First-principles data

r2SCAN-D4//ωB97X-D3(BJ) gives the gas-phase dissociative ionization e⁻ + SnCl4(thf) → SnCl4⁺ + THF + 2 e⁻ (thf: tetrahydrofuran) (remark: not checked against measurements) a thermochemical threshold energy at 0 K of 11.56 eV. r2SCAN+rVV10//rev-vdW-DF2 gives the step in which adsorbed RhCl2 and adsorbed H react to give adsorbed RhCl and adsorbed HCl on Rh(111) (remark: the same calculation in rev-vdW-DF2 missed its lab check; only an estimate, as no saddle converged; the slab's lower magnetic state isn't used) an activation barrier from the separately adsorbed reactants of 2.00 eV. optB88-vdW//rev-vdW-DF2 predicts that Sc(CH3CH(CH2)CH3)I2 on Al/Sc-terminated Al3Sc(111) (remark: the same calculation in rev-vdW-DF2 missed its lab check) has a formation energy (against Sc(s), CH4(g), HI(g) and H2(g)) of -3.50 eV. PBE0-D3(BJ) gives gaseous HfCl3(NHtBu) a shortest Hf-Cl distance (centre to ligand) of 2.320 Å, a longest Hf-Cl distance (centre to ligand) of 2.333 Å, a Hf-N distance (centre to ligand) of 1.976 Å, an intrinsic atomic orbital charge on the central Hf of 1.27 e and a Bader charge on the central Hf of 2.44 e. ωB97M-V/SMD//B3LYP-D4 predicts that the fifth intermediate in the aqueous cleavage of the Si-N bond of Si(NH2)3-N(CH3)2 (a cluster model of SiCN) by water (helped by H3PO4) (3 further explicit waters, etchant at 1 mol/L, associative path; at this point: adduct) has a Si-N Wiberg bond order (bond to the leaving group) of 0.42, an intrinsic atomic orbital charge on the central Si of 1.72 e, an intrinsic atomic orbital charge on the leaving N of -0.48 e and a Si-O Wiberg bond order (new bond) of 0.68. r2SCAN with HSE06 band edges predicts that Ag on Pb's site in PbZrO3 [Pbam] (on the 4h site with 8 O neighbours at a mean 2.73 Å) (remark: less sure for a partly filled d or f shell; a charge may not be stable; the host's gap is unsure; this method missed its lab check) has a transition level above valence band (-1/-3) of 3.58 eV and a transition level below conduction band (-1/-3) of 0.27 eV. HSE06 on r2SCAN geometries gives an O atom (bonded to 1 In and 2 Ga; 2.54 Å from the defect) at interstitial H (charge -1; as H on metal; nearest metals In at 1.9 Å, Ga at 2.4 Å, In at 2.6 Å, Ga at 2.9 Å and In at 3.0 Å) in non-crystalline In-Ga oxide of metal composition In:Ga = 2:1 (remark: such values missed their lab check; a learned potential made the glass; usually not the lowest form at this charge) a quadrupole coupling C_Q of ¹⁷O of 5.83 MHz. r2SCAN predicts that silicon-doped InAs (F-43m) with a dopant concentration of 5.6×10²⁰ atoms/cm³ (3.12% of the indium replaced) (periodic dopants (q = 0), undoped r2SCAN+rVV10 cell) (remark: not checked against measurements; rough, as the carriers share unlike valleys) has a mean linear lattice strain if the cell were freed of -0.133 %, a linear lattice strain per dopant density of -2.39 Å³ and a theoretical change in the band gap from the dopants' lattice strain alone of 0.022 eV. r2SCAN+rVV10 predicts that gadolinium-doped tetragonal HfO2 (space group P42/nmc) with Gd on 12.5% of its cation sites and compensating vacancies on 3.12% of its O sites (Hf28Gd4O62 SQS supercell, one configuration, matched to the polar phase's (001) plane at -2% biaxial strain, own lowest-energy orientation) (remark: the tetragonal cell is distorted, and is tetragonal only on average) has a mean Bader charge of Gd of 2.21 e, a mean Bader charge of Hf of 2.73 e and a mean Bader charge of O of -1.37 e. rev-vdW-DF2 gives the intermediate structure of parallel bilayer WS2 halfway between the AbA BcB and AbA CaC configurations (bottom-up stacking notation, uppercase anions, clamped-ion calculation with symmetric dual-gate doping and 300 K carriers) (remark: not checked against measurements) an electronic free energy relative to AbA BcB stacking with 3×10¹³ electrons per cm² of 15.20 meV per unit cell. r2SCAN predicts that InP (F-43m) with 6.25% of the In atoms replaced by Si (1.2×10²¹ cm⁻³) (periodic dopants (q = 0), undoped r2SCAN+rVV10 cell) (remark: not checked against measurements; rough, as the carriers share unlike valleys) has a mean linear lattice strain if the cell were freed of -0.365 %, a linear lattice strain per dopant density of -2.98 Å³ and a theoretical change in the band gap from the dopants' lattice strain alone of 0.064 eV. a collision-limit estimate on PBE0-D3(BJ) predicts that the gas-phase reaction Al(SiMe3)Cl2 → AlCl2 + SiMe3 (remark: not checked against measurements) has a log10 of an upper bound on the high-pressure rate constant in s⁻¹ (200 °C) of -13.5, a log10 of an upper bound on the high-pressure rate constant in s⁻¹ (300 °C) of -7.9 and a log10 of an upper bound on the high-pressure rate constant in s⁻¹ (400 °C) of -4.0.